DFT results

HSE06 run on O4Ra2Ti (P21/c), temperature: 300 finished: BTE-calculated κ_latt in the direction of easiest heat flow at 300 K (DFT-HSE06) = 1.06 W/mK, directionally averaged lattice thermal conductivity κ_L of the isotopically pure crystal at 300 K from the HSE06 phonon BTE = 0.87 W/mK, four-phonon scattering rate normalized to the total rate for heat-carrying phonons at 300 K (BTE at the HSE06 level) = 18.5 %, Λ_50 at 300 K (phonon BTE, HSE06) = 9.7 nm, lattice contribution to the a-axis thermal conductivity at 300 K (HSE06 + BTE) = 0.80 W/mK, b-axis lattice thermal conductivity at 300 K (HSE06, phonon BTE) = 1.06 W/mK
r2SCAN+rVV10 run on Mo2Tc(213) surface (I4/mmm) finished: γ_surf = 3.4 J m⁻²